Task: estimate the r²SCAN+rVV10 result for ScLiCs₂I₆ (P3̄m1).
Answer: formation energy -1.6 eV/atom

Task: estimate the r²SCAN+U result for WK₂Cl₄ (P4/mmm).
Answer: formation energy -1.5 eV/atom